Computed values

Al18V2Mg3 (Fd-3m) by r2SCAN => nearest neighbours (V–Al) 2.57 Å, nearest neighbours (Al–Al) 2.69 Å, nearest neighbours (Mg–Al) 3.10 Å, nearest neighbours (Mg–Mg) 3.13 Å
PdIr2Hf (P4/mmm) by r2SCAN => interband ε2 (3 eV) 32, interband ε2 (5 eV) 13
Co3U2Si (P6_3/mmc) by r2SCAN => unscreened plasma energy of free electrons 2.96 eV, least unscreened plasma energy over polarisations 2.29 eV, lowest plasmon 17.78 eV, sunlight absorbed by an opaque piece 38 %, daylight through a 10 nm film 13 %, width of hyperbolic range 0.00 eV
C2H6NO4RbS2 (P21/c) by r²SCAN + spin-orbit coupling => valence spin splitting 0.00 meV, valence spin splitting coefficient α 0.00 eV Å, conduction spin splitting 0.00 meV, conduction spin splitting coefficient α 0.00 eV Å
W4VNb (P4/mmm) by r2SCAN => interband ε2 (0.5 eV) 83, interband ε2 (0.75 eV) 45, interband ε2 (1 eV) 36, interband ε2 (1.25 eV) 34, interband ε2 (1.5 eV) 30, interband ε2 (2 eV) 23
PtPd5 (C2/m) by r2SCAN => log moment slope with log volume 1.63, hydrostatic bulk modulus 195 GPa
UYRb2Te4 (P2/m) by r²SCAN+rVV10 => magnetic moment 0.00 μB per atom
La2YBi3 (I4/mmm) by r²SCAN+rVV10 => reflectance (450 nm) 40 %, reflectance (550 nm) 40 %, reflectance (633 nm) 39 %, reflectance (650 nm) 39 %
In3PdRu2Sc3 (P-62m) by r2SCAN => absorption of a small sphere in water (400 to 700 nm) 15 μm²/μm³, absorption of a small sphere in water (700 to 1350 nm) 6.7 μm²/μm³
La2PbF8 (C2/m) by r2SCAN => electrons per atom (filled shells, Pb 6s) 1.9, band centre from the valence band top (filled shells, Pb 6s) -3.93 eV, electrons per atom (filled shells, Pb 6p) 0.6, band centre from the valence band top (filled shells, Pb 6p) -3.19 eV, electrons per atom (filled shells, La 5d) 0.9, band centre from the valence band top (filled shells, La 5d) -3.10 eV
RhNiLa2 (Fm-3m) by r2SCAN => formation energy -0.44 eV per atom
V4Ge2CN (P-3m1) by r2SCAN => wavelength (dip in reflectance) 410 nm, reflectance (dip in reflectance) 39 %